First-principles data

Q: What does r2SCAN+rVV10 give for P63/mmc Ti3AlC2(0001) on Fm-3m ScS(100)?
A: The interfacial work of separation is 2.52 J/m2, the minimum distance across the interface d$_{min}$ is 2.55 angstrom and the contact potential is 2.07 eV.

Task: estimate the r2SCAN+rVV10 result for Cd2TeSe (space group P-4m2).
Answer: ΔE$_{f}$ -0.61 eV atom⁻¹

Task: estimate the r2SCAN+rVV10 result for a monoclinic HfTe$_{3}$(001)/tetragonal LaCuOS(102) stack.
Answer: minimum distance across the interface d$_{min}$ 3.45 angstrom and interface dipole potential step ΔV 1.03 eV

Q: What does r2SCAN+rVV10 give for a cubic MgAg(110)/wurtzite-derived Mg$_{2}$PN$_{3}$(100) stack (remark: this method failed a lab check: work of separation)?
A: The interfacial work of separation is 1.05 J/m2.